Formula  Space group  Method  Result  measured
BiLaI₂Cl  #164  r²SCAN  density 5.23 g/cm^3; energy above the lowest-energy combination of other phases 145 meV/atom; energy of cohesion 3.54 eV atom⁻¹; density of states at the Fermi level 0.02 per eV per atom  -
PbSrO₂  #15  r²SCAN  density 7.62 g/cm^3; energy above the lowest-energy combination of other phases 26 meV/atom; energy of cohesion 4.66 eV atom⁻¹  -
majindeite (Mo₃Mg₂O₈)  -  r²SCAN  density 5.42 g/cm^3; energy above the lowest-energy combination of other phases -57 meV/atom; energy of cohesion 5.74 eV atom⁻¹  -
Ac₂SrTe₇  #65  r2SCAN+rVV10  density 6.75 g/cm^3; energy above the lowest-energy combination of other phases 63 meV/atom; energy of cohesion 4.07 eV atom⁻¹; density of states at the Fermi level 0.18 per eV per atom  -
Mo₂VKO₉  #8  r²SCAN  density 3.88 g/cm^3; energy above the lowest-energy combination of other phases 11 meV/atom; energy of cohesion 5.51 eV atom⁻¹  -
SrPd2P2  I4/mmm  r²SCAN  density 6.78 g/cm^3; density of states at the Fermi level 0.36 per eV per atom  -
Ta₅N₆  #193  r²SCAN  density 13.53 g/cm^3; energy above the lowest-energy combination of other phases 18 meV/atom; energy of cohesion 7.54 eV atom⁻¹; density of states at the Fermi level 0.354 per eV per atom  -
Al₃ZnPd₄  #166  r²SCAN  density 8.40 g/cm^3; energy above the lowest-energy combination of other phases 21 meV/atom; energy of cohesion 4.40 eV atom⁻¹; density of states at the Fermi level 0.33 per eV per atom  -
InF₃  #167  r²SCAN  density 4.78 g/cm^3; energy above the lowest-energy combination of other phases -918 meV/atom  density 4.39 g/cm³ (hexagonal, 298 K)
Ti₂BSb  #194  r²SCAN  density 5.99 g/cm^3; energy of cohesion 5.12 eV atom⁻¹; density of states at the Fermi level 0.57 per eV per atom  -
GaBi₂Se₄Cl  #12  r²SCAN  density 6.56 g/cm^3; energy above the lowest-energy combination of other phases 64 meV/atom; energy of cohesion 2.94 eV atom⁻¹  -
CdI2-type ZrSe₂  -  r²SCAN  density 5.13 g/cm^3; energy above the lowest-energy combination of other phases -145 meV/atom; energy of cohesion 5.16 eV atom⁻¹  density 5.48 g/cm³ (hexagonal), cohesive energy 5.09 eV per atom (heats of formation)
SrRa₃  #221  r²SCAN  density 4.52 g/cm^3; energy of cohesion 1.51 eV atom⁻¹  -
InAuMg  #216  r²SCAN  density 8.31 g/cm^3; energy above the lowest-energy combination of other phases -38 meV/atom; energy of cohesion 2.97 eV atom⁻¹; density of states at the Fermi level 0.38 per eV per atom  -
TaTlB₂O₆  #31  r²SCAN  density 6.01 g/cm^3; energy above the lowest-energy combination of other phases 1 meV/atom; energy of cohesion 6.50 eV atom⁻¹  -
ScBaTlBr₆  #150  r2SCAN+rVV10  density 5.07 g/cm^3; energy above the lowest-energy combination of other phases 25 meV/atom; energy of cohesion 3.89 eV atom⁻¹  -
SrLi₅  #191  r²SCAN  density 1.23 g/cm^3; energy above the lowest-energy combination of other phases 11 meV/atom; energy of cohesion 1.61 eV atom⁻¹; density of states at the Fermi level 0.57 per eV per atom  -
HfNbCS2  P3m1  optB86b-vdW  density 6.88 g/cm^3; energy above the lowest-energy combination of other phases 107 meV/atom; density of states at the Fermi level 0.31 per eV per atom  -
Ba₂H₃I  #164  r²SCAN  density 4.71 g/cm^3; energy above the lowest-energy combination of other phases -13 meV/atom; energy of cohesion 3.11 eV atom⁻¹  -
NbKB₂O₆  #9  r²SCAN  density 3.12 g/cm^3; energy above the lowest-energy combination of other phases 8 meV/atom; energy of cohesion 6.36 eV atom⁻¹  -
Sr2CaGa6  P6/mmm  r²SCAN  density 4.71 g/cm^3; energy above the lowest-energy combination of other phases 12 meV/atom; energy of cohesion 3.11 eV atom⁻¹; density of states at the Fermi level 0.39 per eV per atom  -
BiCaRb  #129  r2SCAN+rVV10  density 4.40 g/cm^3; energy above the lowest-energy combination of other phases -84 meV/atom; energy of cohesion 2.75 eV atom⁻¹  -
Tl₄Ba  #139  r²SCAN  density 9.41 g/cm^3; energy above the lowest-energy combination of other phases 30 meV/atom; energy of cohesion 2.37 eV atom⁻¹; density of states at the Fermi level 0.39 per eV per atom  -
TiCH  F-43m  r²SCAN  density 3.77 g/cm^3; energy above the lowest-energy combination of other phases 754 meV/atom; energy of cohesion 4.86 eV atom⁻¹; density of states at the Fermi level 0.20 per eV per atom  -